amorphous InGaZnO_x (In/Ga/Zn molar ratio 1/3/2), O atom (bonded to 3 Ga; 2.85 Å from the defect) at an O vacancy holding two H (charge +2; as one H on metal and a hydroxyl; the missing O was bonded to 1 In, 1 Ga and 2 Zn; nearest metals Ga at 1.7 Å, Zn at 2.1 Å, Zn at 2.3 Å, In at 2.8 Å and Ga at 3.5 Å) by LAK on r²SCAN geometries (remark: such values missed their lab check; a learned potential made the glass) → C_Q(¹⁷O) 5.82 MHz